Computed values

r2SCAN meta-GGA predicts that the (110) face of CaV3O6 (calcium vanadium oxide) (Immm) has a r2SCAN molecular adsorption energy of H2 of -0.13 eV.